Formula & Symmetry & System & Method & Calculated E$_{gap}$ [eV] \\
\hline
AuInS$_{2}$ & R$\bar{3}$m & [0001] axis strained uniaxially by +2% & mTASK & 1.8 \\
Cl$_{5}$Cs$_{2}$ISn & I4mm & - & DD-r²SCANH & 4.3 \\